First-principles data

HSE06 hybrid DFT run on MoTa2S5Se, nanosheet finished: density of states within about 0.4 eV of the Fermi level = 0.472 states/eV per atom
r2SCAN meta-GGA run on In2RhIr (No. 123), neutral In on the Rh site (In_Rh), 32-atom supercell finished: density of states within about 0.4 eV of the Fermi level = 0.457 states/eV per atom
r2SCAN meta-GGA run on CaLa2CSn (No. 10) finished: density of states within about 0.4 eV of the Fermi level = 0.282 states/eV per atom
DFT (PBEsol) run on Fe6Co2PtNi (P4mm), Al substituting for Fe (next to 8 Fe), 8.33% Al finished: density of states within about 0.4 eV of the Fermi level = 0.848 states/eV per atom, spin polarisation near the Fermi level = -50.89 %, net spin moment of the cell = 37.05 μB, largest spin moment on one atom = 2.840 μB
DFT (PBEsol) run on Al7Ag5Y (No. 5) finished: density of states within about 0.4 eV of the Fermi level = 0.256 states/eV per atom
r2SCAN meta-GGA run on Ni2CoTi2Si10 (No. 166), neutral Si monovacancy (V_Si) (next to 1 Co, 3 Ni and 6 Si), 45-atom supercell finished: density of states within about 0.4 eV of the Fermi level = 0.317 states/eV per atom
HSE06 hybrid DFT run on ZnSc3O (No. 176) (remark: doubtful) finished: density of states within about 0.4 eV of the Fermi level = 0.646 states/eV per atom
HSE06 hybrid DFT run on CeCr2CSi2 (P4/mmm) finished: density of states within about 0.4 eV of the Fermi level = 0.542 states/eV per atom
r2SCAN meta-GGA run on Pt2Cu5Ge (Pbam), Ag substituting for Pt, 1 in 8 finished: density of states within about 0.4 eV of the Fermi level = 0.318 states/eV per atom
r2SCAN+D3(BJ)+SOC run on Al2AuZr (No. 123), neutral Al monovacancy (V_Al), 32-atom supercell finished: density of states within about 0.4 eV of the Fermi level = 0.403 states/eV per atom
DFT-LDA run on AuSb2F12 (No. 2), neutral F monovacancy (V_F) (site 3 of 6), 30-atom supercell (remark: doubtful: a missing or small moment may come from starting with too little spin, or none) finished: density of states within about 0.4 eV of the Fermi level = 0.211 states/eV per atom
HSE06 hybrid DFT run on V2AlC MAX phase (P63/mmc), Ir substituting for V, 1 in 16 finished: density of states within about 0.4 eV of the Fermi level = 0.362 states/eV per atom